crystal	space group	functional	DOS within ~0.2 eV of E_F [states/eV per atom]	Fermi velocity averaged over the Fermi surface [10⁵ m/s]	orientationally averaged unscreened plasma frequency [eV]	⟨ρλ⟩ (orientational average) [10⁻¹⁶ Ω m²]
InGa2Al	#47	DFT-r2SCAN	0.390	10.71	9.886	7.121